First-principles data

[HSE06] Pb2C2O4Cl2 in C2/m: volume = 17.3 Å³ per atom
[r2SCAN] CdSiO3 in R-3: formation energy = -2.21 eV per atom; vs expt.: CdSiO3 (phase not stated): formation enthalpy -1189 kJ/mol (298 K)